## orthorhombic AsCuKNa [Ama2]
DFT-PBEsol results
remark: doubtful
static dielectric constant: 15.4

## BaFeO3 [Pm-3m], -2.25% biaxial strain in the (001) plane, other dimensions held
BEEF-vdW results
density of states within about 0.2 eV of the Fermi level: 0.239 states/eV per atom
spin polarisation near the Fermi level: -20.79 %
largest spin moment on one atom: 2.872 μB
energy relative to the unstrained cell: 13.47 meV/atom
mean in-plane stress, positive in tension: -8.015 GPa